Relaxed structures from a DFT study of an ordered monolayer of the thiol C6H5F9S (R-SH → RS* + H*, R = 1H,1H,2H,2H-perfluorohexyl, H* on a surface anion) on bare rutile TiO2(110)

They can include metastable forms, forms that only their symmetry keeps from distorting, and reference structures, such as a clean host or a free molecule. Many lattices were held, and may come from another functional. Learned potentials proposed many of the starting structures, and made any amorphous part.

A slab (12 C, 18 F, 16 H, 39 O, 2 S and 18 Ti atoms), relaxed in rev-vdW-DF2 with the first 27 atoms held:
105
Lattice="7.142 5.2301 0 -3.8299 5.23 0 0 0 36" pbc="T T F"
H -3.136 5.734 1
H -0.756 7.477 1
H 1.625 9.221 1
H -0.01 4.998 1.433
H 2.371 6.741 1.433
O -1.346 6.812 1.391
H 4.751 8.485 1.433
O 1.035 8.555 1.391
O 3.415 10.299 1.391
O -1.915 2.615 2.001
O 0.466 4.358 2.001
O 2.846 6.102 2.001
Ti 0 0 3.27
Ti 2.381 1.743 3.27
O 0.441 1.895 3.27
Ti -0.725 3.487 3.27
Ti 4.761 3.487 3.27
O 2.821 3.639 3.27
O -1.89 5.078 3.27
Ti 1.656 5.23 3.27
O 5.202 5.382 3.27
O 0.491 6.821 3.27
Ti 4.037 6.973 3.27
O 2.871 8.565 3.27
O -1.915 2.615 4.538
O 0.466 4.358 4.538
O 2.846 6.102 4.538
O -3.784 5.221 5.323
O -1.44 6.936 5.316
O 0.969 8.697 5.3
Ti -0.245 7.813 6.42
O 2.427 4.183 6.53
O 4.808 5.927 6.535
Ti 2.203 9.604 6.523
O 0.055 2.447 6.551
Ti 0.492 4.34 6.612
O -1.45 4.502 6.596
Ti -2.641 6.065 6.64
Ti 2.877 6.077 6.618
O 0.923 6.245 6.586
O 3.298 7.981 6.588
Ti -1.886 2.594 6.681
O 4.748 3.499 7.825
O -1.426 6.986 7.895
O 3.319 10.447 7.884
O -1.856 2.557 8.563
O 0.516 4.3 8.559
O 2.906 6.034 8.553
Ti 0.961 8.69 9.601
Ti -1.408 6.944 9.759
Ti -0.612 3.487 9.903
O -1.858 5.064 9.93
O 0.543 6.827 9.879
Ti 4.015 6.878 9.911
O 2.86 8.512 9.877
O 0.499 1.854 10.021
O 2.892 3.587 10.029
Ti 1.695 5.203 10.027
O 5.244 5.323 9.983
Ti 3.35 10.399 10
O 0.457 4.374 11.108
O 2.884 6.097 11.12
O -1.918 2.623 11.18
H 4.745 8.46 11.817
H 4.828 4.619 12.277
H 1.851 8.265 12.428
S 3.376 10.145 12.398
S -0.95 6.906 12.489
H 0.612 2.473 12.742
H -1.35 5.659 12.848
C 1.803 9.303 12.8
H 1.842 3.66 13.242
C 1.541 2.602 13.311
C 5.289 4.085 14.291
H 4.263 3.693 14.404
F 2.667 7.264 14.519
H 5.292 5.109 14.696
H 0.924 1.139 14.782
C 1.362 2.15 14.757
F -0.689 3.375 14.766
C 2.371 8.455 15.153
H 2.324 2.111 15.291
F 3.575 9.088 15.401
C 0.455 3.103 15.504
F 1.083 4.319 15.697
F 0.643 7.292 16.284
C 1.72 8.113 16.53
F -0.927 1.556 16.646
C -0.065 2.599 16.886
F 3.292 6.373 17.006
F 5.081 4.048 17.076
F -2.315 6.129 17.408
F -0.763 3.61 17.482
C 2.633 7.418 17.588
C 1.028 2.09 17.876
F 2.055 2.991 17.923
F 3.546 8.325 18.041
F 1.064 5.832 18.504
C 1.882 6.853 18.839
C 0.543 1.851 19.341
F -0.557 1.064 19.358
F 1.15 7.821 19.436
F 2.801 6.396 19.72
F 1.531 1.234 20.029
F 0.259 3.02 19.954

A slab (12 C, 18 F, 16 H, 39 O, 2 S and 18 Ti atoms), relaxed in rev-vdW-DF2 with the first 27 atoms held:
105
Lattice="7.142 5.2301 0 -3.8299 5.23 0 0 0 36" pbc="T T F"
H -3.136 5.734 1
H -0.756 7.477 1
H 1.625 9.221 1
H -0.01 4.998 1.433
H 2.371 6.741 1.433
O -1.346 6.812 1.391
H 4.751 8.485 1.433
O 1.035 8.555 1.391
O 3.415 10.299 1.391
O -1.915 2.615 2.001
O 0.466 4.358 2.001
O 2.846 6.102 2.001
Ti 0 0 3.27
Ti 2.381 1.743 3.27
O 0.441 1.895 3.27
Ti -0.725 3.487 3.27
Ti 4.761 3.487 3.27
O 2.821 3.639 3.27
O -1.89 5.078 3.27
Ti 1.656 5.23 3.27
O 5.202 5.382 3.27
O 0.491 6.821 3.27
Ti 4.037 6.973 3.27
O 2.871 8.565 3.27
O -1.915 2.615 4.538
O 0.466 4.358 4.538
O 2.846 6.102 4.538
O -3.816 5.227 5.294
O -1.413 6.986 5.309
O 0.926 8.7 5.309
O -1.465 4.503 6.545
Ti -2.58 6.131 6.451
Ti 2.083 9.539 6.471
O 0.041 2.463 6.558
Ti -1.902 2.604 6.611
O 2.412 4.204 6.579
Ti 0.464 4.359 6.578
O 4.798 5.946 6.561
Ti 2.853 6.099 6.584
O 0.919 6.248 6.555
O 3.306 7.993 6.55
Ti -0.246 7.846 6.73
O -3.8 5.223 7.817
O -1.446 6.944 7.888
O 0.972 8.715 7.873
O -1.896 2.628 8.56
O 0.437 4.397 8.562
O 2.831 6.126 8.553
Ti 7.134 5.229 9.582
Ti 1.666 5.218 9.739
O 0.415 1.87 9.89
O 2.831 3.646 9.862
O 5.242 5.387 9.881
Ti 4.098 7.026 9.929
O 2.919 8.571 9.881
Ti 2.351 1.751 9.962
Ti -0.778 3.478 9.974
O -1.92 5.088 10.005
O 0.506 6.838 10.028
Ti 0.963 8.701 10.015
O -1.901 2.598 11.116
O 0.528 4.32 11.166
O 2.886 6.04 11.153
H 1.062 3.674 11.757
H 3.276 5.452 11.852
S 4.96 3.944 12.335
H -0.162 1.263 12.413
S 2.147 2.066 12.357
H 1.083 6.794 12.793
C 0.73 1.137 13.048
H -2.832 5.299 13.086
C 1.461 7.673 13.329
H 2.558 7.597 13.406
H 0.083 2.726 14.403
C 0.481 1.698 14.456
H -0.272 7.727 14.619
F 5.408 6.068 14.7
C 0.823 7.777 14.713
F 1.332 5.441 14.935
H 1.427 1.739 15.014
H 1.073 8.726 15.207
C -0.478 0.86 15.275
F 3.273 10.005 15.335
C 1.304 6.654 15.613
F 2.596 6.894 16.033
F -0.75 5.817 16.436
C -0.647 1.388 16.737
F -1.365 2.553 16.663
C 0.391 6.457 16.864
F 0.592 1.681 17.248
F 4.625 5.208 17.197
F 0.032 7.69 17.34
F 1.54 4.488 17.568
C 5.798 5.649 17.742
C 0.999 5.649 18.049
F 2.784 9.805 17.962
F 1.983 6.394 18.63
F -0.966 4.432 18.734
F 4.597 7.286 19.041
C 5.466 6.261 19.142
C -0.008 5.268 19.183
F -0.598 6.375 19.691
F -0.549 1.467 19.752
F 4.907 5.295 19.908
F 0.675 4.647 20.173

A slab (12 C, 18 F, 16 H, 39 O, 2 S and 18 Ti atoms), relaxed in rev-vdW-DF2 with the first 27 atoms held:
105
Lattice="-8.5913 1.7433 0 1.4492 -6.9734 0 0 0 36" pbc="T T F"
H -6.449 -4.726 1
H -4.068 -2.983 1
H -1.687 -1.239 1
H -3.322 -5.462 1.433
H -0.941 -3.719 1.433
O -4.658 -3.648 1.391
O -2.277 -1.905 1.391
H -7.152 -0.232 1.433
O -8.488 1.582 1.391
O -0.466 -4.358 2.001
O -6.676 -0.872 2.001
O -4.296 0.872 2.001
O -5.202 -5.382 3.27
Ti -1.656 -5.23 3.27
O -2.821 -3.639 3.27
Ti -4.761 -3.487 3.27
Ti 0.725 -3.487 3.27
O -6.701 -3.335 3.27
O -0.441 -1.895 3.27
Ti -2.381 -1.743 3.27
O -4.321 -1.591 3.27
Ti -5.486 0 3.27
Ti 0 0 3.27
O -1.94 0.152 3.27
O -0.466 -4.358 4.538
O -6.676 -0.872 4.538
O -4.296 0.872 4.538
O -7.089 -5.233 5.316
O -4.752 -3.525 5.324
O -2.353 -1.774 5.298
Ti -1.148 -0.866 6.417
O -0.877 -6.274 6.529
Ti -3.59 -2.676 6.515
O -4.715 -1.046 6.53
Ti -0.442 -4.373 6.608
O -2.384 -4.216 6.588
O -7.094 -2.787 6.557
O -0.008 -2.474 6.582
Ti -6.654 -0.889 6.611
O -6.221 1.008 6.605
Ti -5.892 -4.356 6.658
Ti -4.266 0.837 6.686
O -2.377 -1.718 7.818
O -4.735 -3.477 7.889
O -0.003 -0.018 7.898
O -0.416 -4.435 8.547
O -6.619 -0.913 8.562
O -4.237 0.801 8.566
Ti -2.35 -1.774 9.591
Ti -8.567 1.712 9.77
Ti -1.552 -5.222 9.91
O -2.757 -3.635 9.879
O -0.45 -1.941 9.876
Ti -5.507 -0.102 9.927
O -5.174 -5.404 9.95
Ti -4.712 -3.531 10.02
O -6.676 -3.411 9.992
Ti -7.838 -1.779 9.992
O -4.248 -1.623 10.01
O -1.909 0.076 10.032
O -0.46 -4.369 11.104
O -6.657 -0.891 11.113
O -2.842 -6.073 11.2
H -3.28 -5.403 11.806
H -3.182 -1.672 12.122
S -4.542 -3.66 12.411
H -0.435 -1.724 12.447
S -8.408 1.221 12.515
H -2.041 0.398 12.779
H -7.61 -2.915 12.954
C -3.6 -2.203 12.991
C 0.289 -6.651 13.431
H -5.512 -1.215 13.421
H -2.764 -2.573 13.603
H -4.091 -0.182 13.624
C 0.762 -5.262 13.848
C -4.47 -1.204 13.776
F -1.569 -4.778 14.193
H -1.389 -0.308 14.303
H -6.909 -3.574 14.448
F -0.113 -3.13 14.39
C -0.287 -4.482 14.627
C -4.422 -1.477 15.264
F -4.88 -2.75 15.553
F -3.11 -1.423 15.696
F -6.557 -0.569 15.721
F -4.834 0.804 15.781
C -5.249 -0.459 16.109
C -0.242 -4.722 16.175
F -0.679 -6.001 16.393
F -7.533 -2.919 16.592
F -2.384 -3.872 16.727
F -0.683 -2.457 16.827
C -1.072 -3.744 17.064
C -5.163 -0.607 17.665
F -5.634 -1.834 18.025
F -3.861 -0.517 18.058
F -7.25 0.542 18.09
F -3.961 -5.282 18.353
C -5.962 0.468 18.484
C -0.943 -3.963 18.612
F -1.183 -5.244 18.959
F 0.291 -3.63 19.047
F -1.846 -3.165 19.228
F -5.924 0.117 19.791

A slab (6 C, 9 F, 9 H, 26 O, 1 S and 12 Ti atoms), relaxed in rev-vdW-DF2 with the first 18 atoms held:
63
Lattice="-6.2106 3.4867 0 -4.7614 -3.4867 0 0 0 36" pbc="T T F"
H -10.278 0.504 1
H -7.898 2.247 1
H -7.152 -0.232 1.433
H -4.771 1.511 1.433
O -8.488 1.582 1.391
O -6.107 3.325 1.391
O -6.676 -0.872 2.001
O -4.296 0.872 2.001
Ti -2.381 -1.743 3.27
O -4.321 -1.591 3.27
O -9.032 -0.152 3.27
Ti -5.486 0 3.27
Ti 0 0 3.27
O -1.94 0.152 3.27
O -6.651 1.591 3.27
Ti -3.105 1.743 3.27
O -6.676 -0.872 4.538
O -4.296 0.872 4.538
O -8.564 1.719 5.304
O -6.186 3.462 5.317
O -4.71 -1.039 6.545
Ti -9.768 0.848 6.481
O -8.601 -0.736 6.591
O -2.335 0.702 6.552
Ti -4.281 0.866 6.57
O -6.209 1.017 6.587
Ti -7.447 2.547 6.584
Ti -6.644 -0.901 6.693
O -4.753 -3.473 7.851
O -8.568 1.738 7.88
O -6.617 -0.91 8.572
O -4.257 0.822 8.566
Ti -10.949 -0.004 9.638
O -9.037 -0.187 9.899
Ti -5.389 0.008 9.936
Ti -3.106 1.67 9.941
O -4.292 -1.651 10.043
O -1.866 0.148 9.97
O -6.599 1.613 9.954
Ti -8.542 1.693 9.977
O -4.262 0.856 11.106
O -6.695 -0.82 11.193
H -7.182 -0.165 11.802
H -4.317 -2.901 12.322
S -8.274 1.53 12.36
C -3.618 -2.562 13.104
H -4.538 -0.598 13.289
H -9.579 0.057 13.732
F -6.449 -2.391 13.75
C -4.262 -1.447 13.934
C -5.501 -1.943 14.653
H -3.552 -1.077 14.69
F -6.386 0.256 14.746
F -3.7 2.024 15.226
F -5.194 -3.016 15.471
C -6.17 -0.847 15.535
C -7.53 -1.223 16.204
F -5.285 -0.502 16.523
F -8.351 1.025 16.47
F -2.613 1.129 16.945
C -8.143 -0.132 17.144
F -9.332 -0.582 17.604
F -7.337 0.116 18.197

A slab (6 C, 9 F, 9 H, 26 O, 1 S and 12 Ti atoms), relaxed in rev-vdW-DF2 with the first 18 atoms held:
63
Lattice="4.7614 3.4867 0 -3.8299 5.23 0 0 0 36" pbc="T T F"
H -3.136 5.734 1
H -0.756 7.477 1
H -0.01 4.998 1.433
H 2.371 6.741 1.433
O -1.346 6.812 1.391
O 1.035 8.555 1.391
O -1.915 2.615 2.001
O 0.466 4.358 2.001
Ti 0 0 3.27
Ti 2.381 1.743 3.27
O 0.441 1.895 3.27
Ti -0.725 3.487 3.27
O 2.821 3.639 3.27
O -1.89 5.078 3.27
Ti 1.656 5.23 3.27
O 0.491 6.821 3.27
O -1.915 2.615 4.538
O 0.466 4.358 4.538
O -3.803 5.21 5.32
O -1.422 6.955 5.301
O 0.044 2.446 6.548
O 2.43 4.192 6.545
Ti -2.59 6.104 6.52
Ti -0.27 7.805 6.539
Ti -1.895 2.596 6.564
O -1.462 4.495 6.584
O 0.931 6.246 6.585
Ti 0.487 4.34 6.697
O 0.001 0.016 7.855
O -1.431 6.965 7.867
O -1.872 2.567 8.557
O 0.512 4.315 8.574
Ti -3.807 5.216 9.64
Ti -0.744 3.43 9.915
O -1.908 5.039 9.888
O 0.538 6.846 9.945
O 0.481 1.851 10.021
O 2.871 3.62 9.985
Ti 1.753 5.232 9.955
Ti -1.414 6.942 9.965
O -1.895 2.627 11.095
O 0.442 4.399 11.194
H -0.045 5.066 11.796
H 0.383 0.612 12.243
S -1.165 6.709 12.36
C 1.099 0.834 13.052
H 0.317 2.821 13.454
F 2.995 4.7 13.601
H -2.512 5.126 13.581
C 0.496 1.879 13.996
C -0.818 1.407 14.589
H 1.192 2.093 14.823
F 1.059 6.087 14.967
F -1.322 3.677 15.116
F 4.104 3.68 15.23
C -1.421 2.403 15.626
C 1.841 5.646 15.994
F 1.621 4.307 16.167
F -0.669 2.347 16.769
F -2.981 4.164 17.322
F 0.013 6.341 17.345
C 1.365 6.364 17.3
F 1.841 5.733 18.395

A slab (6 C, 9 F, 9 H, 26 O, 1 S and 12 Ti atoms), relaxed in rev-vdW-DF2 with the first 18 atoms held:
63
Lattice="-6.2106 3.4867 0 -4.7614 -3.4867 0 0 0 36" pbc="T T F"
H -10.278 0.504 1
H -7.898 2.247 1
H -7.152 -0.232 1.433
H -4.771 1.511 1.433
O -8.488 1.582 1.391
O -6.107 3.325 1.391
O -6.676 -0.872 2.001
O -4.296 0.872 2.001
Ti -2.381 -1.743 3.27
O -4.321 -1.591 3.27
O -9.032 -0.152 3.27
Ti -5.486 0 3.27
Ti 0 0 3.27
O -1.94 0.152 3.27
O -6.651 1.591 3.27
Ti -3.105 1.743 3.27
O -6.676 -0.872 4.538
O -4.296 0.872 4.538
O -8.57 1.718 5.304
O -6.187 3.468 5.314
O -2.337 0.703 6.548
Ti -9.779 0.849 6.481
O -4.714 -1.036 6.56
O -8.604 -0.735 6.583
Ti -4.291 0.867 6.559
O -6.21 1.014 6.589
Ti -7.462 2.542 6.596
Ti -6.657 -0.904 6.694
O -10.965 -0.001 7.857
O -8.57 1.743 7.878
O -6.651 -0.924 8.578
O -4.236 0.855 8.568
Ti -10.938 -0.004 9.644
O -4.324 -1.635 9.912
Ti -5.401 0.003 9.911
O -6.598 1.6 9.896
O -9.035 -0.168 9.977
Ti -8.542 1.723 10.015
Ti -3.129 1.676 9.951
O -1.861 0.128 10.07
O -4.273 0.84 11.102
O -6.669 -0.833 11.207
H -7.1 -0.22 11.87
S -8.596 1.364 12.367
H -1.695 0.203 12.635
C -1.998 -0.604 13.318
H -4.089 -0.043 13.401
H -1.162 -0.837 13.993
F -7.599 -1.347 14.115
C -3.257 -0.216 14.1
H -3.549 -1.027 14.785
C -3.078 1.04 14.924
F -5.461 1.165 15.034
F -9.597 0.159 15.383
F -1.994 0.933 15.774
C -4.333 1.359 15.798
C -9.168 -0.679 16.378
F -7.932 -0.273 16.787
F -4.368 0.461 16.832
F -6.586 2.423 17.309
C -5.385 2.982 17.585
F -4.114 -2.671 17.819
F -4.88 2.414 18.7

A slab (6 C, 9 F, 9 H, 26 O, 1 S and 12 Ti atoms), relaxed in rev-vdW-DF2 with the first 18 atoms held:
63
Lattice="4.7614 3.4867 0 -3.8299 5.23 0 0 0 36" pbc="T T F"
H -3.136 5.734 1
H -0.756 7.477 1
H -0.01 4.998 1.433
H 2.371 6.741 1.433
O -1.346 6.812 1.391
O 1.035 8.555 1.391
O -1.915 2.615 2.001
O 0.466 4.358 2.001
Ti 0 0 3.27
Ti 2.381 1.743 3.27
O 0.441 1.895 3.27
Ti -0.725 3.487 3.27
O 2.821 3.639 3.27
O -1.89 5.078 3.27
Ti 1.656 5.23 3.27
O 0.491 6.821 3.27
O -1.915 2.615 4.538
O 0.466 4.358 4.538
O -3.812 5.213 5.303
O -1.425 6.959 5.315
Ti -0.252 7.823 6.481
O 0.048 2.456 6.557
O 2.421 4.194 6.559
Ti 0.483 4.344 6.557
O -1.451 4.506 6.58
Ti -2.698 6.029 6.592
O 0.92 6.242 6.588
Ti -1.897 2.601 6.698
O 2.385 1.754 7.857
O -3.802 5.227 7.875
O -1.874 2.587 8.585
O 0.497 4.332 8.566
Ti -1.427 6.982 9.639
Ti -0.654 3.514 9.918
O -1.831 5.108 9.925
O 0.49 1.867 10.039
O 2.832 3.612 9.957
Ti -3.783 5.208 10.025
Ti 1.638 5.157 9.951
O 0.463 6.809 9.973
O 0.477 4.353 11.105
O -1.926 2.656 11.203
H -2.368 3.26 11.872
S 0.992 8.407 12.383
H 0.762 1.994 12.571
H -0.882 5.815 12.555
C 0.905 1.096 13.193
C -1.431 6.135 13.457
H -1.014 7.109 13.761
F 1.197 5.08 13.937
H 0.368 1.265 14.135
F -1.278 3.831 14.114
C -1.096 5.136 14.551
C 0.386 5.276 15.029
F 3.171 4.112 15.488
F 0.562 6.561 15.476
F -1.91 5.306 15.651
F 0.672 3.02 15.784
C 0.869 4.321 16.164
C 2.383 4.446 16.54
F 2.69 5.698 16.936
F 0.149 4.564 17.295
F 2.646 3.591 17.553

A slab (12 C, 18 F, 20 H, 65 O, 2 S and 30 Ti atoms), relaxed in rev-vdW-DF2 with the first 45 atoms held:
147
Lattice="3.3121 10.4601 0 -8.5913 1.7433 0 0 0 36" pbc="T T F"
H -7.898 2.247 1
H -5.517 3.991 1
H -3.136 5.734 1
H -0.756 7.477 1
H 1.625 9.221 1
H -4.771 1.511 1.433
O -6.107 3.325 1.391
H -2.391 3.255 1.433
H -0.01 4.998 1.433
O -3.727 5.068 1.391
O -1.346 6.812 1.391
H -6.221 8.485 1.433
O 1.035 8.555 1.391
H -3.84 10.228 1.433
O -5.176 12.042 1.391
O -4.296 0.872 2.001
O -1.915 2.615 2.001
O 0.466 4.358 2.001
O -5.745 7.845 2.001
O -3.364 9.588 2.001
Ti 0 0 3.27
O -6.651 1.591 3.27
Ti -3.105 1.743 3.27
O 0.441 1.895 3.27
O -4.271 3.335 3.27
Ti -6.211 3.487 3.27
Ti -0.725 3.487 3.27
O -1.89 5.078 3.27
Ti -3.83 5.23 3.27
Ti 1.656 5.23 3.27
O -5.77 5.382 3.27
O 0.491 6.821 3.27
Ti -1.449 6.973 3.27
O -3.389 7.125 3.27
Ti -4.555 8.717 3.27
Ti 0.931 8.717 3.27
O -1.008 8.869 3.27
O -5.72 10.308 3.27
Ti -2.174 10.46 3.27
O 1.372 10.612 3.27
O -4.296 0.872 4.538
O -1.915 2.615 4.538
O 0.466 4.358 4.538
O -5.745 7.845 4.538
O -3.364 9.588 4.538
O -8.554 1.747 5.299
O -6.199 3.474 5.312
O -3.806 5.222 5.317
O -1.424 6.962 5.317
O 0.933 8.692 5.299
Ti 2.14 9.579 6.369
O -2.338 0.7 6.547
Ti -5.034 4.317 6.527
Ti -2.612 6.11 6.506
O 0.04 2.449 6.575
Ti -1.897 2.612 6.648
Ti -7.323 2.655 6.62
O -3.84 2.76 6.566
O -1.465 4.503 6.586
O -6.165 5.941 6.564
O 0.922 6.25 6.58
O -3.785 7.685 6.562
Ti -5.735 7.827 6.643
Ti -0.307 7.79 6.618
O -1.404 9.424 6.554
Ti -3.369 9.594 6.591
O -5.292 9.738 6.551
Ti -0.954 11.311 6.601
O -2.912 11.479 6.56
Ti 0.479 4.351 6.684
O 0.976 8.711 7.849
O -6.184 3.482 7.867
O -3.822 5.231 7.854
O -1.432 6.971 7.887
O -5.281 12.178 7.853
O -3.364 9.61 8.547
O -0.963 11.307 8.55
O -1.903 2.585 8.567
O 0.488 4.357 8.584
O -5.73 7.839 8.567
Ti -8.568 1.738 9.645
Ti -3.811 5.217 9.637
Ti 0.952 8.714 9.639
Ti -2.158 10.435 9.746
O -0.952 8.892 9.899
O -6.674 1.562 9.971
Ti -2.996 1.781 9.973
O 0.444 1.838 9.95
O -4.228 3.349 9.952
Ti -0.674 3.476 10.039
O -1.917 5.08 10.004
Ti 1.646 5.199 10.023
O 0.507 6.87 10.038
Ti -1.441 6.962 10.034
O -3.391 7.081 9.963
Ti -4.639 8.663 9.977
O -5.716 10.326 9.992
O 1.404 10.563 10.008
Ti -6.173 3.459 10.122
O -5.709 5.339 10.054
O -1.902 2.604 11.133
O -5.728 7.826 11.134
O -3.299 9.541 11.142
O 0.489 4.346 11.15
O -1.005 11.328 11.16
H -4.759 1.433 11.849
H -2.829 8.906 11.775
H 0.148 8.894 12.259
S -6.205 3.157 12.449
H -3.341 4.267 12.393
S -1.652 7.268 12.412
H -5.607 5.489 12.65
H 1.255 6.641 12.837
C -0.235 8.226 13.05
F 2.606 8.879 13.128
C -5.357 4.587 13.227
C -3.838 4.476 13.356
C 0.864 7.318 13.611
F -1.138 4.009 13.69
H -3.453 5.447 13.715
F -3.448 2.141 13.77
H -0.634 8.882 13.839
F -5.136 7.989 13.986
F -3.436 10.019 14.008
C 2.019 8.143 14.149
H -5.813 4.694 14.221
C -3.362 3.408 14.326
F -0.761 1.558 14.422
H 0.466 6.701 14.433
C -1.882 3.629 14.773
C -5.453 9.031 14.82
F 1.574 9.05 15.089
C -4.124 9.78 15.166
C -1.181 2.388 15.418
F -4.139 3.393 15.466
F 0.871 3.626 15.648
F -1.868 4.67 15.673
F -2.968 7.727 15.671
F -4.401 10.972 15.763
F -5.968 8.501 15.977
C -3.163 8.993 16.119
F -1.964 9.622 16.149
F -2.061 1.715 16.216
C 0.063 2.745 16.298
F -7.819 3.368 16.551
F -3.653 8.942 17.373
F -0.313 3.292 17.472

A slab (12 C, 18 F, 20 H, 65 O, 2 S and 30 Ti atoms), relaxed in rev-vdW-DF2 with the first 45 atoms held:
147
Lattice="11.9034 8.7167 0 -3.8299 5.23 0 0 0 36" pbc="T T F"
H -3.136 5.734 1
H -0.756 7.477 1
H 1.625 9.221 1
H 4.006 10.964 1
H 6.386 12.707 1
H -0.01 4.998 1.433
H 2.371 6.741 1.433
O -1.346 6.812 1.391
H 4.751 8.485 1.433
O 1.035 8.555 1.391
H 7.132 10.228 1.433
O 3.415 10.299 1.391
O 5.796 12.042 1.391
H 9.513 11.971 1.433
O 8.177 13.785 1.391
O -1.915 2.615 2.001
O 0.466 4.358 2.001
O 2.846 6.102 2.001
O 5.227 7.845 2.001
O 7.608 9.588 2.001
Ti 0 0 3.27
Ti 2.381 1.743 3.27
O 0.441 1.895 3.27
Ti -0.725 3.487 3.27
Ti 4.761 3.487 3.27
O 2.821 3.639 3.27
O -1.89 5.078 3.27
Ti 1.656 5.23 3.27
Ti 7.142 5.23 3.27
O 5.202 5.382 3.27
O 0.491 6.821 3.27
Ti 4.037 6.973 3.27
Ti 9.523 6.973 3.27
O 7.583 7.125 3.27
O 2.871 8.565 3.27
Ti 6.417 8.717 3.27
O 9.964 8.869 3.27
O 5.252 10.308 3.27
Ti 8.798 10.46 3.27
O 7.633 12.052 3.27
O -1.915 2.615 4.538
O 0.466 4.358 4.538
O 2.846 6.102 4.538
O 5.227 7.845 4.538
O 7.608 9.588 4.538
O -3.795 5.236 5.306
O -1.44 6.966 5.313
O 0.94 8.714 5.306
O 3.338 10.463 5.304
O 5.698 12.186 5.304
Ti 6.904 13.066 6.376
O 0.91 6.252 6.542
Ti -0.251 7.849 6.486
O 3.295 7.992 6.545
Ti 2.186 9.63 6.54
O 0.041 2.458 6.571
O 2.42 4.202 6.566
Ti 0.469 4.358 6.59
O -1.462 4.509 6.568
O 4.788 5.939 6.567
Ti 2.855 6.116 6.6
Ti -2.558 6.152 6.623
O 7.181 7.685 6.577
Ti 5.246 7.849 6.631
O 9.571 9.426 6.572
O 5.688 9.739 6.578
Ti 4.459 11.278 6.627
Ti 9.994 11.321 6.642
O 8.059 11.481 6.576
Ti 7.628 9.578 6.688
O 0.966 8.687 7.844
O 3.319 10.44 7.844
O -1.436 6.973 7.887
O 5.716 12.203 7.866
O 8.084 13.924 7.86
O -1.902 2.624 8.566
O 0.475 4.395 8.56
O 2.815 6.138 8.56
O 5.217 7.856 8.56
O 7.627 9.573 8.59
Ti 0.956 8.731 9.628
Ti 8.078 13.915 9.649
Ti 5.695 12.175 9.658
Ti 1.637 5.253 9.771
O 0.43 1.854 9.931
Ti -0.801 3.424 9.95
O 2.883 3.667 9.923
O 5.188 5.353 9.93
Ti 4.143 7.042 9.928
Ti 2.377 1.761 10.01
O -1.906 5.097 10.037
O 0.506 6.856 9.995
O 7.624 7.106 9.995
Ti 6.462 8.742 10.038
O 10.008 8.819 10.01
O 5.255 10.334 10.039
O 7.624 12.056 9.963
O 2.85 8.59 10.076
Ti 8.794 10.426 10.055
Ti 7.136 5.24 10.298
O -1.883 2.607 11.131
O 5.253 7.805 11.12
O 0.527 4.319 11.155
O 2.855 6.087 11.166
O 7.627 9.581 11.165
H 1.054 3.7 11.762
H 3.192 5.651 11.972
H 0.105 1.055 12.277
S 2.273 2.122 12.406
S 6.959 5.496 12.588
F 7.449 12.674 12.739
H 2.003 7.856 12.801
H -1.923 4.468 12.89
H 4.382 8.669 12.903
C 0.869 1.157 13.066
C 3.6 9.194 13.467
C -2.535 5.023 13.619
C 2.4 8.281 13.738
F 1.19 5.636 13.797
F 6.378 10.581 13.813
F 9.335 10.847 13.796
H 0.412 1.761 13.861
C 8.141 12.903 13.922
F 3.823 6.378 14.024
F 8.066 8.484 14.101
H 1.59 8.83 14.243
H 4.032 9.543 14.416
H -1.946 5.147 14.54
C 2.82 7.131 14.636
C 8.453 11.529 14.59
F 11.103 8.34 14.765
C 7.227 10.601 14.883
C 1.669 6.14 14.982
F 0.104 3.642 15.25
F 2.91 4.118 15.222
C 7.595 9.113 15.194
F 0.661 6.843 15.59
F 6.473 8.47 15.607
F 3.346 7.604 15.818
F 9.075 11.788 15.787
C 2.038 4.927 15.896
F 6.55 11.097 15.961
F 8.518 9.045 16.181
C 0.827 4.037 16.329
F 1.296 2.932 16.951
F 2.635 5.362 17.042
F 0.012 4.699 17.176
